Computed values

crystal	functional	remark	work of separation [J/m^2]
NiS(02-21) on an AlP(110) substrate	r2SCAN+rVV10	this method failed a lab check: work of separation	1.20